Task: estimate the DFT-r2SCAN result for LaScHg (space group P4/nmm, tetragonal).
Answer: atomic volume 28.5 Å³/atom

Task: estimate the DFT-HSE06 result for Sr3AlN3 (space group P63/m, hexagonal).
Answer: atomic volume 19.1 Å³/atom